DFT results

rev-vdW-DF2 run on elementary step Rh(C2H5)Cl2* + H* → RhCl2* + C2H6* on Rh(111) (remark: this method puts whole depositions too far uphill) finished: reaction energy at infinite separation of the adsorbed species = -0.05 eV
RPBE//r2SCAN+rVV10 run on bare W(110) slab, tricarbonyl(1,3-cyclohexadiene)ruthenium adsorbed, 1.13 nm² of surface per supercell (remark: not checked against measurements) finished: molecular adsorption energy, E(surface + molecule) − E(surface) − E(molecule) = -2.39 eV
RPBE//rev-vdW-DF2 run on Al(CH3)3Br adsorbed on Al/Sc-terminated Al3Sc(111) (remark: the same calculation in rev-vdW-DF2 missed its lab check; an adsorbate has partly split) finished: E_form using solid Al and HBr, CH4 and H2 gases as references = 0.72 eV
LAK on r2SCAN geometries run on amorphous InGaZnO4 (cooled at 270 K/ps), O atom (bonded to 2 Ga and 1 Zn; 3.72 Å from the defect) at an O vacancy (charge +2; the missing O was bonded to 1 Ga and 2 Zn; nearest metals Zn at 2.2 Å, Zn at 2.4 Å, Ga at 2.5 Å, Ga at 2.7 Å and Ga at 2.7 Å) (remark: such values missed their lab check; a learned potential made the glass; includes a lasting rearrangement of the glass) finished: C_Q(¹⁷O) = 4.24 MHz
transition-state theory on ωB97M-V//r2SCAN+rVV10 run on a-SiO2 with an OH site density of 4.1 sites/nm², reaction O-H* + HfCl4 → O-HfCl3* + HCl at a full inhibitor layer of butylphosphonic acid (bound by BuPO3H2 + OH* → PC4H10O3* + H2O; 3.4 per nm²), less one molecule per cell,, cell footprint 1.45 nm², gas pressure set to 10 Pa (remark: not checked against measurements; one patch of a glass that a learned potential made; the slab has a lower form; with estimated vibrations) finished: log10 of the net rate per site in s⁻¹ at 150 °C, ignoring competing reactions = -3.9, log10 of the net rate per site in s⁻¹ at 250 °C, ignoring competing reactions = -0.6, log10 of the net rate per site in s⁻¹ at 350 °C, ignoring competing reactions = 1.6
harmonic transition-state theory on rev-vdW-DF2 run on COH* → CO* + H* on the Mo/N-terminated β-Mo2N(001) surface (remark: this method missed its lab check on barriers) finished: log10 of the forward rate constant in s⁻¹ at 200 °C = 5.1, log10 of the forward rate constant in s⁻¹ at 300 °C = 6.6, log10 of the forward rate constant in s⁻¹ at 400 °C = 7.6, log10 k_b (s⁻¹ per site, unit coverages) at 300 °C = -1.5
transition-state theory on r2SCAN+rVV10 run on Ge(100)-(2×1) with H-Ge-Ge-H surface dimers (one H per dimer atom), reaction Ge-H* + BCl3 → Ge-BCl2* + HCl, cell footprint 1.28 nm², gas pressure set to 10 Pa (remark: this method missed its lab check on sticking probabilities; with estimated vibrations) finished: log10 of the net rate per site in s⁻¹ at 150 °C, ignoring competing reactions = -12.7, log10 of the net rate per site in s⁻¹ at 250 °C, ignoring competing reactions = -10.2, log10 of the net rate per site in s⁻¹ at 350 °C, ignoring competing reactions = -8.5, log10 of the net rate per site in s⁻¹ at 450 °C, ignoring competing reactions = -7.2
RPBE//r2SCAN+rVV10 run on initially clean bixbyite In2O3(111) after adsorption of 5.1 HBr/nm², periodic surface cell, 1.78 nm² in area (remark: a rebuilt layer, which a real surface needn't reach) finished: E_vac(modified) − E_vac(unmodified), each relative to the potential deep in the slab = 1.18 eV
r2SCAN ΔSCF on r2SCAN+rVV10 geometries run on Cu(111) (clean surface), O atom (bonded to C, and to Cu of the surface) of intact adsorbed tBuCOOH, adsorbate coverage of 1.14 per nm² (remark: not checked against measurements) finished: core-level O 1s binding-energy shift (relative to O bonded to C in gaseous tBuCOOH, after adding the adsorbate-free surface's work function) = -0.87 eV, initial-state part of the O 1s shift (relative to O bonded to C in gaseous tBuCOOH, after adding the adsorbate-free surface's work function) = 1.83 eV, final-state (screening) part of the O 1s shift (relative to O bonded to C in gaseous tBuCOOH, after adding the adsorbate-free surface's work function) = -2.70 eV
HSE06 on r2SCAN geometries run on amorphous In-Ga-Zn oxide (In:Ga:Zn = 10:1:1), Zn atom (bonded to 4 O; 4.00 Å from the defect) at interstitial H (charge +1; as a hydroxyl; nearest metals In at 2.5 Å, In at 2.6 Å, In at 2.7 Å, In at 2.9 Å and In at 3.1 Å) (remark: such values missed their lab check; a learned potential made the glass; includes a lasting rearrangement of the glass) finished: ⁶⁷Zn quadrupole coupling C_Q (eQV_zz/h) = 28.9 MHz
r2SCAN-D4//ωB97X-D3(BJ) run on gas-phase dissociation Et2S → CH3CHSCH2CH3 + H, parent molecule: diethyl sulfide (remark: not checked against measurements) finished: bond dissociation energy at 0 K = 3.65 eV
r2SCAN+rVV10 run on Al_Hf at the 180° domain wall on (010) in polar orthorhombic HfO2 (space group Pca2_1), with the tetragonal pattern reversed and the polar layers in register, which is locally Pbca, at +1% biaxial strain across the polar axis, charge -1, defect at (0, 0, 0) of the non-polar parent's cell, one defect per 53 Å² of wall, wall moving with oxygen crossing the cation plane (remark: not checked against measurements; uncorrected for its images' field, which can attract the wall) finished: easier-direction activation barrier for a domain-wall step across the defect = 0.671 eV, energy barrier for the DW to step through the point defect, hard direction of motion = 0.928 eV, E_a for domain-wall motion past the defect (overall, easy direction) = 1.154 eV, E_a for domain-wall motion past the defect (overall, hard direction) = 1.155 eV
HSE06 ΔSCF on r2SCAN geometries run on non-crystalline Ga-Zn oxide of metal composition Ga:Zn = 2:1, Ga atom (neighbours O at 1.84, 1.85, 1.89, 1.95 and 2.28 Å; nearest metal Ga at 2.90 Å; 2.37 Å from the defect) at interstitial H (charge +1; as a hydroxyl; nearest metals Ga at 2.4 Å, Zn at 2.5 Å, Zn at 2.5 Å, Ga at 2.7 Å and Ga at 2.8 Å) (remark: not checked against measurements; a learned potential made the glass; without the cell's charged background, about 0.2 eV higher per unit of positive charge) finished: Ga 2p XPS binding energy shift vs. the mean over Ga atoms in the defect-free film = 0.70 eV
ωB97M-V without VV10//ωB97X-D3(BJ) run on gaseous WCl3Br, name: bromotrichlorotungsten (remark: not checked against measurements) finished: mean electronic polarisability at zero frequency = 16.5 Å3
HSE06 run on IrIn3 [P42/mnm], r2SCAN structure finished: areal ballistic conductance for transport normal to the (001) plane = 0.164 ×10¹⁵ S/m², areal ballistic conductance for transport normal to the (100) plane = 0.146 ×10¹⁵ S/m², areal ballistic conductance for transport normal to the (110) plane = 0.140 ×10¹⁵ S/m², areal ballistic conductance for transport normal to the (101) plane = 0.149 ×10¹⁵ S/m², areal ballistic conductance for transport normal to the (111) plane = 0.149 ×10¹⁵ S/m²
HSE06-D3(BJ)//r2SCAN+rVV10 with a CCSD(T) cluster correction run on otherwise H-covered Si(001)-2×1, reaction CH2CH(CH3)2* → H* + CH2C(CH3)2(g) (β-hydride elimination; the group's β H atom goes to the Si atom that bore the alkyl) at the two atoms of one dimer (Si-CH2CH(CH3)2 and Si-H), 2.36 nm² cell (remark: not checked against measurements) finished: reaction energy to the separated products = 1.48 eV, reaction energy (to the adsorbed products, before desorption) = 1.25 eV, gaseous product desorption energy = 0.23 eV
B2GP-PLYP-D3(BJ)//ωB97X-D3(BJ) run on gas-phase dissociative electron attachment e⁻ + ZnCl(dmp) → ZnCl⁻ + dmp, dmp: 3-dimethylaminopropyl (remark: not checked against measurements) finished: thermochemical threshold at 0 K = 1.48 eV
r2SCAN+rVV10 on r2SCAN geometries run on an extra Ga atom in fluorosilicate glass (SiOF) with 7% F, charge +2, Fermi level at mid-gap, mean over cells' lowest sites (remark: not checked against measurements; the glass is a bond-switching model) finished: formation energy with μ_Ga = E(bulk Ga) = 4.21 eV, insertion energy relative to an isolated Ga atom = 1.18 eV
harmonic transition-state theory on rev-vdW-DF2 run on bond cleavage in adsorbed SiH2F2 yielding SiHF2* + H* on the Mo/Si termination of tetragonal MoSi2(110) (remark: this method missed its lab check on barriers; it probably has a faster way to split) finished: log10 of the forward rate constant in s⁻¹ at 200 °C = 12.6, log10 of the forward rate constant in s⁻¹ at 300 °C = 12.7, log10 of the forward rate constant in s⁻¹ at 400 °C = 12.8, log10 k_b (s⁻¹ per site, unit coverages) at 300 °C = 12.4, log10 γ at 300 °C, γ = reaction probability per gas-surface collision = 0.0
rev-vdW-DF2 run on SiF2 adsorbate on CoSi2(111), Si-terminated finished: ZPE change on adsorption = 0.06 eV, net atoms-in-molecules (AIM) charge of the adsorbate = 0.08 e, adsorption-induced work function change at a coverage of one adsorbate per 1.12 nm² = 0.21 eV, highest harmonic wavenumber of the adsorbate = 859 cm-1
r2SCAN+rVV10//rev-vdW-DF2 run on (211)-oriented TiAl3 surface [I4/mmm, No. 139], outer planes as cut: Al/Ti/Al/Al at depths of 0.0/0.4/0.8/1.3 Å, axes: 3.8 × 3.8 × 8.6 Å (remark: not checked against measurements) finished: surface formation energy (at mid-range chemical potentials) = 2.20 J/m^2
r²SCAN run on cubic CdS [F-43m, No. 216], Mo interstitial (Mo_i) (remark: the spin is unsure; a lower state may be missing) finished: unpaired electron number in the q = +4 state = 2, unpaired electron number in the q = +3 state = 3, unpaired electron number in the q = +2 state = 4, unpaired electron number in the q = +1 state = 5, Mo site-projected magnetic moment inside the PAW augmentation sphere, defect charge +4 = 1.57 μB, Mo site-projected magnetic moment inside the PAW augmentation sphere, defect charge +3 = 2.52 μB
PBE0-D3(BJ) run on gaseous GaCl3(NMe3) finished: dipole moment = 6.59 D, energy of the highest-lying occupied molecular orbital = -8.50 eV, computed ΔE_HOMO-LUMO = 7.87 eV, zero-point correction = 336.6 kJ mol⁻¹, S°_298 = 440 J/(mol K), harmonic wavenumber of the strongest infrared band = 413 cm-1
RPBE//r2SCAN+rVV10 run on LaF3 (bulk) [P-3c1], etch reaction LaF3(s) + H2(g) → LaHF2(g) + HF(g) (remark: only r2SCAN+rVV10 has a lab check's verdict) finished: overall reaction energy, normalized per atom removed = 4.78 eV
transition-state theory on rev-vdW-DF2//r2SCAN+rVV10 run on Cu2O(100) with 5.6 bridging OH/nm² (model of native copper oxide), reaction Hacac → acac* + H* (by O-H scission; Hacac = acetylacetone (enol)), cell footprint 1.43 nm², gas pressure set to 10 Pa (remark: this method missed its lab check on sticking probabilities; the product can fall back, so it assumes a further step that takes 1 s; with estimated vibrations) finished: log10 of the net rate per site in s⁻¹ at 150 °C, ignoring competing reactions = -5.6, log10 of the net rate per site in s⁻¹ at 250 °C, ignoring competing reactions = -7.1, log10 of the net rate per site in s⁻¹ at 350 °C, ignoring competing reactions = -8.1, log10 of the net rate per site in s⁻¹ at 450 °C, ignoring competing reactions = -8.9
B2GP-PLYP-D3(BJ)//ωB97X-D3(BJ) run on gas-phase negative ion formation via e⁻ + SnH2(OH)2 → SnH(OH)2⁻ + H (remark: not checked against measurements) finished: thermochemical threshold at 0 K = 0.63 eV
PBEsol on r2SCAN+rVV10 geometries run on Ga-for-Zn substitution at the (11-20) 180° domain wall of wurtzite-structure ZnO, inversion boundary with armchair structure, defects carrying charge +1, one in each 116 Å² of the wall plane (remark: not checked against measurements; uncorrected for its images' field, which can attract the wall) finished: defect-to-DW binding energy (positive means attraction) = 0.031 eV, absolute difference in defect energy between the two domains = 0.003 eV
ωB97M-V//ωB97X-D3(BJ) run on gas-phase dissociative ionization e⁻ + InEtCl2 → InCl2⁺ + C2H5 + 2 e⁻ (remark: not checked against measurements) finished: thermochemical threshold at 0 K = 10.60 eV
B3LYP-D4/C-PCM run on fourth transition state in the aqueous cleavage of the Si-O bond of Si(OSiH3)(OH)2-OSiH3 (a cluster model of SiO2) by HF with H3O⁺, 3 further explicit waters, etchant at 1 mol/L, its parts already together, associative path; at this point: Si-O breaks finished: Si–O distance to the leaving group = 2.212 angstrom, modulus of the imaginary frequency ω_i = 118 cm-1
ωB97M-V//ωB97X-D3(BJ) run on gaseous Zn(SiCl3), name: (trichlorosilyl)zinc (remark: not checked against measurements) finished: adiabatic ionisation energy = 7.23 eV
r²SCAN run on wurtzite-type Al0.67Sc0.33N containing 2.08 at.% substitutional phosphorus on an anion basis, fully relaxed Al32Sc16PN47 supercell, one special quasi-random structure (remark: not checked against measurements) finished: unit-cell dimension a = 3.283 angstrom, lattice constant c = 5.020 angstrom
r2SCAN+rVV10 on rev-vdW-DF2 geometries run on bare TiN(100), ordered monolayer of the phosphonic acid C8H19O3P (R-PO(OH)2 → RPO3H* + ½ H2, R = octyl), 3.74 molecules per nm², 1 per cell (remark: not checked against measurements) finished: monolayer formation energy per molecule from the uncoated substrate and the vapor (negative values favorable) = -3.99 eV, work function of the bare surface = 2.80 eV